Simulation summary

At the DFT (PBE) level, CdHgSTe (P2, monoclinic) (biaxially strained by +3% in the (100) plane) shows a longest Cd–X distance (X = first-shell neighbor) of 2.668 Å and a relative change in the (100) interplanar spacing of -2.292 %.
At the DFT (PBE) level, CdSeO4 (Cmcm, orthorhombic) (+2.25% axial strain in the [100] direction) shows a longest Cd–X distance (X = first-shell neighbor) of 2.395 Å and a mean transverse normal strain of -0.904 %.
At the DFT (PBEsol) level, intermetallic Ag5CdSn2 (Pmm2, orthorhombic) (+2% axial strain in the [100] direction) shows a longest Cd–X distance (X = first-shell neighbor) of 3.106 Å and a mean transverse normal strain of -0.884 %.
According to DFT (PBEsol), sodium cadmium antimonide (NaCdSb) (Pnma, orthorhombic) has a longest Cd–X distance (X = first-shell neighbor) of 2.960 Å.
At the DFT (PBE) level, magnesium zinc cadmium oxide (MgZn3Cd2O6) (Cm, monoclinic) (biaxially strained by +1% in the (100) plane) shows a longest Cd–X distance (X = first-shell neighbor) of 2.247 Å and a relative change in the (100) interplanar spacing of -1.171 %.
At the DFT (PBEsol) level, inverse spinel CdIn2O4 (Imma, orthorhombic) shows a longest Cd–X distance (X = first-shell neighbor) of 2.326 Å.
At the DFT (PBEsol) level, Mg3Cd2O5 (Immm) (+1% biaxial strain in the (001) plane) shows a longest Cd–X distance (X = first-shell neighbor) of 2.399 Å and a relative change in the (001) interplanar spacing of -0.726 %.
At the DFT (PBE) level, Cd3Zn5S5Se3 (Cm, monoclinic) (+0.8% axial strain in the [010] direction) shows a longest Cd–X distance (X = first-shell neighbor) of 2.645 Å and a mean transverse normal strain of -0.234 %.
At the DFT (PBEsol) level, Cd3Se2Te (Cmc2_1, orthorhombic) (biaxially strained by -1% in the (010) plane) shows a longest Cd–X distance (X = first-shell neighbor) of 2.788 Å and a relative change in the (010) interplanar spacing of 0.854 %.
At the DFT (PBEsol) level, CaZrCd4Sb4 (P2/m) (-1.5% biaxial strain in the (001) plane) shows a longest Cd–X distance (X = first-shell neighbor) of 3.183 Å and a relative change in the (001) interplanar spacing of 1.923 %.
According to r2SCAN meta-GGA, cadmium zinc tin oxide (CdZnSn4O10) (Amm2, orthorhombic) has a longest Cd–X distance (X = first-shell neighbor) of 2.459 Å.
According to DFT-LDA, lead cadmium selenide (PbCd3Se4) (Cm, monoclinic) (biaxially strained by -1.2% in the (100) plane) has a longest Cd–X distance (X = first-shell neighbor) of 2.779 Å and a relative change in the (100) interplanar spacing of 0.940 %.
According to DFT (PBEsol), LiLaCdP2 (Pmmm) (at 5 GPa) has a longest Cd–X distance (X = first-shell neighbor) of 2.799 Å and a relative volume change of -5.958 %.
At the r2SCAN meta-GGA level, ordered Cd0.5Hg0.5S (Cm, monoclinic) (-1% axial strain in the [100] direction) shows a longest Cd–X distance (X = first-shell neighbor) of 2.551 Å and a mean transverse normal strain of 0.374 %.
According to r2SCAN+D3(BJ), cadmium tin oxide (CdSn3O4) (Pmm2, orthorhombic) (external pressure of 1.5 GPa) has a longest Cd–X distance (X = first-shell neighbor) of 2.334 Å and a relative volume change of -3.276 %.
According to DFT (PBEsol), cadmium copper zinc telluride (CdCuZnTe3) (Imm2, orthorhombic) (+0.5% axial strain in the [010] direction) has a longest Cd–X distance (X = first-shell neighbor) of 2.792 Å and a mean transverse normal strain of -0.191 %.
According to DFT (PBEsol), ordered CdS0.25Se0.75 (Cm, monoclinic) (+1% axial strain in the [010] direction) has a longest Cd–X distance (X = first-shell neighbor) of 2.638 Å and a mean transverse normal strain of -0.367 %.
According to DFT (PBEsol), cadmium zinc tungsten oxide (CdZnW2O8) (P2, monoclinic) (+3% axial strain in the [010] direction) has a longest Cd–X distance (X = first-shell neighbor) of 2.376 Å and a mean transverse normal strain of -0.830 %.
At the r2SCAN meta-GGA level, CdZn2HgSe2Te2 (Cmm2, orthorhombic) shows a longest Cd–X distance (X = first-shell neighbor) of 2.810 Å.